Computed values

With B3LYP-D4/C-PCM, we obtain for the intermediate in the aqueous cleavage of the Si-O bond of Si(OSiH3)2(CH3)-OSiH3 (a cluster model of a low-k organosilicate) by H2PO4⁻ (3 further explicit waters, etchant at 1 mol/L, associative path; at this point: adduct) a Si-O distance (bond to the leaving group) of 1.767 Å.
With HSE06 ΔSCF on r2SCAN+rVV10 geometries, we obtain for an F atom (bonded to Hf of the surface; accepting an H bond from O) of reacted NF3 (split into FN (on O) and 2 × F (on Hf)) on hydroxylated monoclinic HfO2(-111) surface (2.3 terminal OH/nm², 2.3 bridging OH/nm²) (surface concentration Γ = 0.76 nm⁻²) (remark: not checked against measurements; other products may be lower) a core-level F 1s binding-energy shift (relative to F bonded to N in gaseous NF3) of -6.33 eV.
Calculations on an O atom (bonded to 1 In and 3 Zn; 3.41 Å from the defect) at interstitial H (charge -1; as a hydroxyl; nearest metals Zn at 2.5 Å, Zn at 2.5 Å, Zn at 2.7 Å, In at 2.9 Å and Zn at 3.1 Å) in non-crystalline In-Zn oxide of metal composition In:Zn = 1:2 with DFT-r2SCAN (remark: such values missed their lab check; a learned potential made the glass; it may ionize in a larger cell; metals trap two of the electrons, and in HSE06 such forms are almost never as stable as charge +1; includes a lasting rearrangement of the glass) yield a quadrupole coupling C_Q of ¹⁷O of 1.95 MHz and a field-gradient asymmetry η of 0.62.
Calculations on the reaction Mo(NtBu)2(NMe2)2 → Mo(NtBu)2(NMe2)* + NMe2* (Mo(NtBu)2(NMe2)2 = bis(tert-butylimido)bis(dimethylamido)molybdenum) at a full inhibitor layer of 3-hexyne (bound by hexyne → C6H9* + ½ H2; 3.4 per nm²) on W (110), bare (1.48 nm² surface unit cell, gas-phase pressure of 10 Pa) with transition-state theory on rev-vdW-DF2//r2SCAN+rVV10 (remark: not checked against measurements; a higher saddle may lie on the way; its electronic state is in doubt; with estimated vibrations) yield a Arrhenius activation energy of the reaction from the adsorbed state (250 °C) of 3.97 eV, a log10 of the rate constant of the reaction from the adsorbed state in s⁻¹ (250 °C) of -28.9 and a log10 of the forward rate per site in s⁻¹, ignoring the reverse reaction (250 °C) of -38.7.
Calculations on an O atom (bonded to 1 In, 1 Ga and 2 Zn; 3.35 Å from the defect) at an O vacancy (charge 0; the missing O was bonded to 3 In and 1 Zn; nearest metals In at 1.7 Å, In at 2.1 Å, Zn at 2.3 Å, In at 2.4 Å and Zn at 3.3 Å) in In-Ga-Zn oxide (amorphous, 4:1:1 metal atomic ratio) with LAK on r2SCAN geometries (remark: such values missed their lab check; a learned potential made the glass; it may ionize in a larger cell) yield a quadrupole coupling C_Q of ¹⁷O of 2.16 MHz.
Calculations on the gas-phase dissociative electron attachment e⁻ + SiMe2(OH)2 → SiMe2(OH)⁻ + OH with ωB97M-V//ωB97X-D3(BJ) (remark: not checked against measurements) yield a thermochemical threshold energy at 0 K of 4.79 eV.
Calculations on a single gas-phase pair of neutral Mg and Ti atoms (pair potential normalized to the Coulomb repulsion of the bare nuclei, lowest electronic state obtained) with scalar-relativistic r2SCAN (remark: not checked against measurements; r2SCAN's free Ti atom has a configuration that isn't the lowest in CCSD(T)) yield a screening function (2.4 Å apart) of -3.47e-05 and a screening function (2.6 Å apart) of -0.000277.
Calculations on one HF molecule in sp²-bonded amorphous BN (diffusion bottleneck in a single cell, its center 1.84 Å from the closest atom of the guest-free glass, closest contact d(H–N) = 1.88 Å) with transition-state theory on r2SCAN+rVV10 (remark: not checked against measurements; the glass is a bond-switching model; may hold only below about 10^2 Pa; for the intact gas, which may also react with the glass; the gas reacts beyond the saddle; uncertain by an order of magnitude or more; a real film may be far more permeable) yield a log10 of the permeability in mol/(m s Pa) (that cell's, dilute gas, 25 °C) of -53.7.